the aqueous cleavage of the Si-O bond of Si(CH2Cl)(CH3)2-OSiH3 (a cluster model of a silylated oxide or low-k film) by water, 3 further explicit waters, in pure water, associative path | r²SCAN-D4/SMD//B3LYP-D4 (remark: this method missed its lab check) | Gibbs energy barrier at 25 °C (largest rise from the reactants or any minimum reached first): 122.8 kJ/mol | log10 of the Eyring rate per bond in s⁻¹ (25 °C, in pure water): -8.7
reaction of HF2⁻ with Si(OH)3-C2H5 in water that breaks the Si-C bond (cluster model of an as-made or post-plasma low-k film), cluster + 3 explicit waters, 1 mol dm⁻³ etchant, competing non-lowest path, dissociative | PBE0-D3(BJ)/SMD//B3LYP-D4 (remark: this method missed its lab check; rough, as a constrained structure stands in for a saddle) | Gibbs energy barrier at 25 °C (largest rise from the reactants or any minimum reached first): 173.7 kJ/mol
solution-phase (water) cleavage of Si-H in cluster SiH(GeH3)2-H representing SiGe, by HF accompanied by H3O⁺, direct mechanism with no adduct intermediate, 3 additional explicit waters, preformed etchant complex at 1 mol/L | ωB97M-V/SMD//B3LYP-D4 (remark: this method missed its lab check) | Gibbs energy barrier at 25 °C (largest rise from the reactants or any minimum reached first): 100.6 kJ/mol | log10 of the Eyring rate per bond in s⁻¹ (25 °C, 1 mol/L of preassociated etchant): -4.8
the aqueous cleavage of the Si-H bond of Si(OSiH3)(SiH3)2-H (a cluster model of silicon's native oxide) by NH2O⁻, 3 further explicit waters, etchant at 1 mol/L, an alternative to the lowest path found, associative path | ωB97M-V/SMD//B3LYP-D4 (remark: this method missed its lab check) | Gibbs energy barrier at 25 °C (largest rise from the reactants or any minimum reached first): 73.1 kJ/mol
H3PO4-induced splitting of Si(OH)2F-OSi(OH)3 (SiO2 model cluster) at its Si–O bond under aqueous conditions, 1 M etchant, 2 more waters treated explicitly, associative channel | ωB97M-V/SMD//B3LYP-D4 (remark: this method missed its lab check) | Gibbs energy barrier at 25 °C (largest rise from the reactants or any minimum reached first): 50.3 kJ/mol | log10 of the Eyring rate per bond in s⁻¹ (25 °C, 1 mol/L of etchant): 4.0 | log10 of the second-order Eyring rate constant per bond in L mol⁻¹ s⁻¹ (25 °C, dilute limit): 4.2
the aqueous cleavage of the Si-N bond of Si(NHSiH3)(OH)2-NHSiH3 (a cluster model of silicon nitride) by HF with HCl, 3 further explicit waters, etchant at 1 mol/L, its parts already together, associative path | LC-ωPBE-D3(BJ)/SMD//B3LYP-D4 (remark: this method missed its lab check; ωB97M-V's Si-N barriers are far below those from measured etch rates) | Gibbs energy barrier at 25 °C (largest rise from the reactants or any minimum reached first): 24.8 kJ/mol | log10 of the Eyring rate per bond in s⁻¹ (25 °C, 1 mol/L of preassociated etchant): 8.4
the aqueous cleavage of the Ge-F bond of Ge(OH)3-F by HF with H3O⁺, 3 further explicit waters, etchant at 1 mol/L, its parts already together, associative path | r²SCAN-D4/SMD//B3LYP-D4 (remark: this method missed its lab check) | Gibbs energy barrier at 25 °C (largest rise from the reactants or any minimum reached first, even off the path): 34.8 kJ/mol | log10 of the Eyring rate per bond in s⁻¹ (25 °C, 1 mol/L of preassociated etchant): 6.7
aqueous Al-O scission with H2O2 as the etching species (no O-O cleavage, AlCl2(H2O)-OAl(OH)2(H2O) cluster for Al2O3), with 3 more explicit water molecules and 1 mol dm⁻³ etchant, entering group attaches to the metal first, not the most favourable route found | LC-ωPBE-D3(BJ)/SMD//B3LYP-D4 (remark: this method missed its lab check; the metal has fewer neighbors than in many solids, so may react far more easily than its film; the metal may hold too few waters; ωB97M-V's barriers on metals are below measured ones; forms with a further bridge, which can be much lower, were left out) | Gibbs energy barrier at 25 °C (largest rise from the reactants or any minimum reached first): 58.6 kJ/mol
H3PO4-induced splitting of ScF2(H2O)-OSc(OH)2(H2O) (Sc2O3 model cluster) at its Sc–O bond under aqueous conditions, with 3 more explicit water molecules and 1 mol dm⁻³ etchant, entering group attaches to the metal first, not the most favourable route found | ωB97M-V/C-PCM//B3LYP-D4 (remark: this method missed its lab check; the metal has fewer neighbors than in many solids, so may react far more easily than its film; the metal may hold too few waters; ωB97M-V's barriers on metals are below measured ones; forms with a further bridge, which can be much lower, were left out) | Gibbs energy barrier at 25 °C (largest rise from the reactants or any minimum reached first): 57.2 kJ/mol
H3O⁺-assisted cleavage of the Si–N bond of Si(NH2)(OH)2-NH2 (a Si3N4 model cluster) by H3PO4 in water, 3 more waters included explicitly, 1 mol dm⁻³ etchant with its components already associated, proceeds associatively | ωB97M-V/C-PCM//B3LYP-D4 (remark: this method missed its lab check; ωB97M-V's Si-N barriers are far below those from measured etch rates) | Gibbs energy barrier at 25 °C (largest rise from the reactants or any minimum reached first): 29.2 kJ/mol | log10 of the Eyring rate per bond in s⁻¹ (25 °C, 1 mol/L of preassociated etchant): 7.7
reaction of the HF2⁻ anion with Si(OSiH3)(OH)2–OSiH3 (model compound for SiO2) that cleaves the Si–O linkage in water, 1 extra explicit H2O, etchant concentration 1 mol/L, stepwise via adduct | LC-ωPBE-D3(BJ)/SMD//B3LYP-D4 (remark: this method missed its lab check; with so few waters the barrier may be far off) | Gibbs energy barrier at 25 °C (largest rise from the reactants or any minimum reached first): 48.3 kJ/mol | log10 of the Eyring rate per bond in s⁻¹ (25 °C, 1 mol/L of etchant): 4.3
aqueous cleavage of the Si-N bond of Si(SiH3)3-NHSiH3 (a cluster model of silicon-rich nitride) by acid hydrolysis with H3O⁺, 1 M etchant, 3 more waters treated explicitly, associative channel | ωB97M-V/C-PCM//B3LYP-D4 (remark: this method missed its lab check; rough, as its top isn't a saddle; ωB97M-V's Si-N barriers are far below those from measured etch rates) | Gibbs energy barrier at 25 °C (largest rise from the reactants or any minimum reached first): 43.0 kJ/mol | log10 of the Eyring rate per bond in s⁻¹ (25 °C, 1 mol/L of etchant): 5.3
aqueous cleavage of the Si-O bond of Si(OH)3-OB(OH)3⁻ (a cluster model of borosilicate glass) by HF with H3PO4, 3 more waters included explicitly, 1 mol dm⁻³ etchant with its components already associated, proceeds associatively | r²SCAN-D4/SMD//B3LYP-D4 (remark: this method missed its lab check) | Gibbs energy barrier at 25 °C (largest rise from the reactants or any minimum reached first): 56.4 kJ/mol | log10 of the Eyring rate per bond in s⁻¹ (25 °C, 1 mol/L of preassociated etchant): 2.9
aqueous SiF3-OSi(OH)3 + F⁻ reaction (Si–O cleavage, SiO2 cluster model), 1 M etchant, 6 more waters treated explicitly, associative channel | ωB97M-V/SMD//B3LYP-D4 (remark: this method missed its lab check) | Gibbs energy barrier at 25 °C (largest rise from the reactants or any minimum reached first): 26.8 kJ/mol | log10 of the Eyring rate per bond in s⁻¹ (25 °C, 1 mol/L of etchant): 8.1
the aqueous oxidation of the Si-Si bond of Si(OH)3-SiH2OH (a cluster model of silicon) by peracetic acid, 3 further explicit waters, etchant at 1 mol/L, multistep oxidation | r²SCAN-D4/SMD//B3LYP-D4 (remark: this method missed its lab check; a lower path may exist) | Gibbs energy barrier at 25 °C (largest rise from the reactants or any minimum reached first): 68.7 kJ/mol | log10 of the Eyring rate per bond in s⁻¹ (25 °C, 1 mol/L of etchant): 0.8
reaction of the HF2⁻ anion with Si(OSiH3)F2–OSiH3 (model compound for SiO2) that cleaves the Si–O linkage in water, no additional explicit waters, 1 M etchant, associative pathway | LC-ωPBE-D3(BJ)/SMD//B3LYP-D4 (remark: this method missed its lab check; with so few waters the barrier may be far off) | Gibbs energy barrier at 25 °C (largest rise from the reactants or any minimum reached first): 66.8 kJ/mol | log10 of the Eyring rate per bond in s⁻¹ (25 °C, 1 mol/L of etchant): 1.1
aqueous cleavage of the Ge-O bond of GeH(GeH3)2-OH (a cluster model of germanium) by OH⁻, 1 M etchant, 3 more waters treated explicitly, associative channel | PBE0-D3(BJ)/SMD//B3LYP-D4 (remark: this method missed its lab check) | Gibbs energy barrier at 25 °C (largest rise from the reactants or any minimum reached first): 38.8 kJ/mol | log10 of the Eyring rate per bond in s⁻¹ (25 °C, 1 mol/L of etchant): 6.0
aqueous-phase Si–N bond scission by F⁻/NH4⁺ in the SiN_x model cluster Si(NHSiH3)2(OH)-NHSiH3, 3 more waters included explicitly, 1 mol dm⁻³ etchant with its components already associated, proceeds associatively, not by the lowest path found | ωB97M-V/SMD//B3LYP-D4 (remark: this method missed its lab check; ωB97M-V's Si-N barriers are far below those from measured etch rates) | Gibbs energy barrier at 25 °C (largest rise from the reactants or any minimum reached first): 46.8 kJ/mol
Ge–O bond-breaking reaction between HF2⁻ and GeF3-OSi(OH)3 (germanium silicate in the cluster approximation) under aqueous conditions, 1 M etchant, 3 more waters treated explicitly, associative channel | LC-ωPBE-D3(BJ)/SMD//B3LYP-D4 (remark: this method missed its lab check) | Gibbs energy barrier at 25 °C (largest rise from the reactants or any minimum reached first): 36.5 kJ/mol | log10 of the Eyring rate per bond in s⁻¹ (25 °C, 1 mol/L of etchant): 6.4
reaction of the OH⁻ anion with AlCl2(H2O)–NH2 (model compound for AlN) that cleaves the Al–N linkage in water, 3 additional explicit water molecules, 1 M etchant, hydrolysis | LC-ωPBE-D3(BJ)/SMD//B3LYP-D4 (remark: this method missed its lab check; the metal has fewer neighbors than in many solids, so may react far more easily than its film; the metal may hold too few waters; ωB97M-V's barriers on metals are below measured ones) | Gibbs energy barrier at 25 °C (largest rise from the reactants or any minimum reached first): 32.5 kJ/mol | log10 of the Eyring rate per bond in s⁻¹ (25 °C, 1 mol/L of etchant): 7.1
aqueous oxidation of the Si-Si bond of SiF3-SiH2CH3 (a cluster model of carbon-doped silicon) by HO2⁻, microsolvated by 3 additional H2O, c(etchant) = 1 mol/L, oxidation in multiple steps | PBE0-D3(BJ)/SMD//B3LYP-D4 (remark: this method missed its lab check; another path, with a much lower barrier, may be taken instead) | Gibbs energy barrier at 25 °C (largest rise from the reactants or any minimum reached first): 24.7 kJ/mol | log10 of the Eyring rate per bond in s⁻¹ (25 °C, 1 mol/L of etchant): 8.5
Si–O bond hydrolysis of Si(OH)3-OH in water, associative mechanism, in pure water, 2 extra water molecules treated explicitly | ωB97M-V/SMD//B3LYP-D4 (remark: this method missed its lab check) | Gibbs energy barrier at 25 °C (largest rise from the reactants or any minimum reached first): 97.9 kJ/mol | log10 of the Eyring rate per bond in s⁻¹ (25 °C, in pure water): -4.4
H3PO4-induced splitting of Ti(OH)3-OTi(OH)3 (TiO2 model cluster) at its Ti–O bond under aqueous conditions, 1 additional explicit water molecule(s), 1 M etchant, pathway starting with coordination of the new group to the metal | LC-ωPBE-D3(BJ)/SMD//B3LYP-D4 (remark: this method missed its lab check; rough, as its top isn't a saddle; B3LYP-D4 and ωB97M-V disagree, so the saddle may be misplaced; the metal has fewer neighbors than in many solids, so may react far more easily than its film; the metal may hold too few waters; ωB97M-V's barriers on metals are below measured ones; forms with a further bridge, which can be much lower, were left out) | Gibbs energy barrier at 25 °C (largest rise from the reactants or any minimum reached first): 47.2 kJ/mol | log10 of the Eyring rate per bond in s⁻¹ (25 °C, 1 mol/L of etchant): 4.5
wet-chemical oxidation of silicon by an aqueous NH3/H2O2 mixture as modeled at the Si-Si bond of the SiF3-SiH3 cluster, nonconcerted oxidation, 3 additional explicit H₂O, 1 M preformed etchant complex | LC-ωPBE-D3(BJ)/SMD//B3LYP-D4 (remark: this method missed its lab check; a deeper minimum may come first, from which it would be higher) | Gibbs energy barrier at 25 °C (largest rise from the reactants or any minimum reached first): 56.0 kJ/mol | log10 of the Eyring rate per bond in s⁻¹ (25 °C, 1 mol/L of preassociated etchant): 3.0